First-principles data

1. PtTe5 in P2/m, (100) surface, 5.1 Å thick layer: vdW-DF3-opt2 density of states within about 0.2 eV of the Fermi level 0.570 states/eV per atom
2. AgCu9 in Cmmm, (100) surface, 3.6 Å thick layer: HSE06 (remark: doubtful: the k-mesh, or the interpolation on it, may be too coarse) density of states within about 0.2 eV of the Fermi level 0.329 states/eV per atom
3. RhW in Pmma, (100) surface, 11.0 Å thick layer: LDA density of states within about 0.2 eV of the Fermi level 0.812 states/eV per atom
4. LaYNi2Ge4 in Amm2, (110) surface, 7.4 Å film: PBEsol density of states within about 0.2 eV of the Fermi level 0.621 states/eV per atom
5. Ga4PdRh2Y in R-3m: PBEsol density of states within about 0.2 eV of the Fermi level 0.445 states/eV per atom, shear modulus (Hill average) 43.99 GPa, Young's modulus (Hill average) 118.0 GPa, elastic constant C11 232.9 GPa, elastic constant C12 114.1 GPa, elastic constant C13 81.37 GPa
6. Ni2AgAl3 in P4/mmm, (110) surface, 8.1 Å film: r2SCAN density of states within about 0.2 eV of the Fermi level 0.449 states/eV per atom
7. InPt2Sc2 in P4/mbm, (100) surface, 11.3 Å thick layer: PBEsol (remark: doubtful) density of states within about 0.2 eV of the Fermi level 0.537 states/eV per atom
8. Pt2RhRu5 in P3m1: r2SCAN+SOC density of states within about 0.2 eV of the Fermi level 0.982 states/eV per atom
9. Ca3Ga3Ge2Pd in P-62m, (10-10) surface, 17.9 Å thick layer: HISS density of states within about 0.2 eV of the Fermi level 0.355 states/eV per atom
10. TaW4Ir5 in P4/mmm, (110) surface, 5.9 Å film: r2SCAN density of states within about 0.2 eV of the Fermi level 0.891 states/eV per atom
11. CrRu3 in P63/mmc, (10-10) surface, 11.5 Å thick layer: r2SCAN density of states within about 0.2 eV of the Fermi level 1.060 states/eV per atom
12. Ag3Sn in Imm2, (100) surface, 6.3 Å thick layer: r2SCAN density of states within about 0.2 eV of the Fermi level 0.272 states/eV per atom